Formula; Symmetry; System; Method; Remark; Result
oxygen vacancy in amorphous In–Ga–Zn–O (In:Ga:Zn = 2:1:2); -; 161-atom supercell, sample 6; r2SCAN + transition-state theory; "a learned potential made the glass; not checked against measurements; corrected for the glass's own relaxation"; "base-10 logarithm of the defect diffusivity in cm²/s at 300 °C, Fermi energy at the conduction band edge, with trapping at charge 0 -16.3; base-10 logarithm of the defect diffusivity in cm²/s at 400 °C, Fermi energy at the conduction band edge, with trapping at charge 0 -14.2"
gas-phase dissociative electron attachment e⁻ + HfCl2(OMe)2 → HfCl2(OMe) + OCH3⁻; -; -; PBE0-D3(BJ)//ωB97X-D3(BJ); not checked against measurements; thermochemical onset at 0 K 3.68 eV
polar orthorhombic (Pca21) HfO2 with Ba on 6.25% of the cation sites and Mo on 6.25% of the cation sites; -; stress-free, one quasi-random Hf28Ba2Mo2O64 cell, single domain, axis 1 the long one and 3 along the polarization as counted from fluorite; DFT (r2SCAN); not checked against measurements; "elastic stiffness coefficient c11 (Voigt notation) 192 GPa; elastic stiffness coefficient c22 (Voigt notation) 300 GPa; elastic stiffness coefficient c33 (Voigt notation) 332 GPa; elastic stiffness coefficient c23 (Voigt notation) 105 GPa; elastic stiffness coefficient c13 (Voigt notation) 54 GPa; elastic stiffness coefficient c12 (Voigt notation) 69 GPa"
Cu₂O(100) with a bridging OH density of 5.6 nm⁻², as a model of the native oxide on Cu; -; reaction O-H* + HfCp2Cl2 → O-Hf(C5H5)Cl2* + CpH (HfCp2Cl2 = dichlorobis(cyclopentadienyl)hafnium), 1.43 nm² of surface per supercell; HSE06-D3(BJ)//r2SCAN+rVV10; not checked against measurements; "reaction energy with the products still adsorbed, referenced to the separated reactants -0.75 eV; reaction energy including product desorption, relative to the separated reactants -0.90 eV; reaction energy including product desorption, relative to the separated reactants, with the surface annealed -1.15 eV"
gas-phase dissociative ionization e⁻ + SnF4(thf) → SnF4⁺ + THF + 2 e⁻; -; thf: tetrahydrofuran; r2SCAN-D4//ωB97X-D3(BJ); not checked against measurements; thermochemical onset at 0 K 14.72 eV
amorphous indium gallium zinc oxide with an atomic ratio of In:Ga:Zn = 4:1:1; -; "O atom (neighbours In at 2.06 Å (which has 5 O), In at 2.12 Å (5 O), In at 2.14 Å (5 O); 2.24 Å from the defect) at an O vacancy (charge +2; the missing O was bonded to 4 In; nearest metals In at 2.3 Å, In at 2.3 Å, In at 2.5 Å, In at 2.6 Å and Ga at 3.7 Å)"; DFT (r2SCAN); "not checked against measurements; a learned potential made the glass; without the cell's charged background, about 0.2 eV higher per unit of positive charge; with the core hole its sign may differ"; "initial-state ΔBE(O 1s) vs. the O mean in the defect-free film 0.23 eV; initial-state chemical shift of the O 1s XPS binding energy from the same atom's defect-free value 0.87 eV"
OsSi; Pm3̄m; Cl replacing Si (Cl(Si)); RPBE + defect scattering theory; "not checked against measurements; may not be converged with the cell's size; spin-orbit coupling would change it"; dρ_0/dc (c → 0) 12.6 μΩ cm per at.%
gas-phase reaction MoBr2 → MoBr + Br; -; -; a collision-limit estimate on CCSD(T)//PBE0-D3(BJ); not checked against measurements; "log10(k∞,max/s⁻¹) at 200 °C -19.8; log10(k∞,max/s⁻¹) at 300 °C -13.6; log10(k∞,max/s⁻¹) at 400 °C -9.3"